With DFT-HSE06, we obtain for a complex of a C substitutional on Si and a P substitutional on Si (C(Si)–P(Si)) in β-Si3N4 (charge 0, spin 1/2, about C1 symmetry, nucleus: Si with 4 N at 1.72 to 1.74 Å, 2.52 Å from the atom with the most spin) (remark: the isotropic part lacks core polarization) a smallest-magnitude principal value of the ²⁹Si hyperfine tensor of -67.0 MHz, an intermediate-magnitude principal value of the ²⁹Si hyperfine tensor of -67.1 MHz and a ²⁹Si principal hyperfine coupling constant of largest magnitude of -78.6 MHz.